Computed values

Q: What does r2SCAN+rVV10 give for a bilayer of boron phosphide on MoSSe (Se-Mo-S from the bottom) sliding from AbA Ba to AbA Cb stacking (stacking listed bottom to top, anions in uppercase, layers strained to a common in-plane lattice constant) (remark: not checked against measurements)?
A: The lattice parameter a is 3.216 angstrom, the in-plane strain of the MoSSe layer (Se-Mo-S from the bottom), biaxial is -0.62 %, the absolute vacuum-level offset across a lone MoSSe layer on this lattice is 0.747 V, the biaxial strain of the boron phosphide layer is 0.53 %, the electrostatic potential step change (top − bottom, in vacuum) is 141.7 mV and the half the magnitude of the change in 2D out-of-plane polarization on switching is 0.627 pC/m.

Task: estimate the rev-vdW-DF2 result for a bilayer of BiTeI (Te-Bi-I from the bottom) on BiTeI (I-Bi-Te from the bottom) sliding from AcB CbA to AcB AcB stacking (stacking written from the bottom layer up, anion sites capitalized) (remark: not checked against measurements).
Answer: a (fixed at the monolayer value) 4.354 angstrom

Q: What does DFT (LDA) give for a bilayer of HfSSe (S-Hf-Se from the bottom) sliding from AbC AbC to AbC BcA stacking (stacking written from the bottom layer up, anion sites capitalized) (remark: not checked against measurements)?
A: The a (fixed at the monolayer value) is 3.618 angstrom, the electrostatic potential step change (top − bottom, in vacuum) is -64.1 mV, the half the magnitude of the change in 2D out-of-plane polarization on switching is 0.284 pC/m, the sliding activation energy out of AbC AbC stacking is 39.72 meV per unit cell, the area-normalised sliding barrier from the AbC AbC stacking is 3.503 meV Å⁻² and the sliding energy barrier from AbC BcA stacking is 1.20 meV per unit cell.